Simulation summary

TiICl3 in P21/m, #11 / r2SCAN+rVV10 / average volume per atom: 33 A^3/atom
Ti2FeCaO6 in P42/nmc, #137 / r2SCAN+U / Pugh ratio (K/G): 1.83 / speed of sound (longitudinal): 8.96 km s⁻¹ / transverse sound velocity: 5.04 km s⁻¹ / average sound speed v_avg: 5.61 km s⁻¹ / Θ_D: 759 K / minimal lattice thermal conductivity (k_min): 2.2 W/m·K
KLuMgTe3 in Cmcm / r2SCAN+rVV10 / K 3p orbital occupancy per atom: 6.0 / centre of gravity of the occupied K 3p states with respect to the top of the valence band: -13.88 eV / Lu 5d orbital occupancy per atom: 1.9 / Lu 4f orbital occupancy per atom: 14 / centre of gravity of the occupied Lu 4f states with respect to the top of the valence band: -4.95 eV / Te 5s orbital occupancy per atom: 1.8
Au5Pd6V in Immm, #71 / r²SCAN / Pd–Au nearest-neighbor distance: 2.74 Å / V–Pd nearest-neighbor distance: 2.75 Å
U2RaK2O7 in I4/mmm, #139 / r2SCAN+U / E_f: -3.1 eV per atom
Be5K2As4 in Cmcm, #63 / r²SCAN / average volume of potassium atoms by Bader partitioning: 17.5 Å^3 / average volume of beryllium atoms by Bader partitioning: 2.9 Å^3 / average volume of arsenic atoms by Bader partitioning: 34.1 Å^3
Al4(P2S6)3 in C2 / r2SCAN+rVV10 / Al 3p orbital occupancy per atom: 1.7 / P 3p orbital occupancy per atom: 2.9 / S 3p orbital occupancy per atom: 4.5 / centre of gravity of the occupied S 3p states with respect to the top of the valence band: -2.66 eV
Dy4N2Te3 in P21/c, #14 / r2SCAN+rVV10 / Dy–N nearest-neighbor distance: 2.20 Å / Dy–Te nearest-neighbor distance: 3.05 Å
InPt4Sr in F-43m, #216 / r²SCAN / calculated energy gap: 0.0 eV
AlInAg2Se4 in I-4, #82 / r2SCAN+rVV10 / ⟨q_Bader⟩(Ag): 0.34 e / ⟨q_Bader⟩(In): 1.16 e / ⟨q_Bader⟩(Al): 2.22 e / ⟨q_Bader⟩(Se): -1.01 e
In2ZnPd3Zr3 in Amm2, #38 / r²SCAN / ε_2^inter(0.5 eV): 47 / ε_2^inter(0.75 eV): 36 / ε_2^inter(1 eV): 20 / ε_2^inter(1.25 eV): 25 / ε_2^inter(1.5 eV): 31 / ε_2^inter(2 eV): 26
Na2NpF8 in I4/mmm / r2SCAN shifted to the HSE06 gap / long-wavelength refractive index: 1.60 / optical permittivity ε_opt: 2.58 / refractive index at a wavelength of 589 nm: 1.64 / double refraction at long wavelengths: 0.042 / double refraction for 589 nm light: 0.049 / Abbe number: 27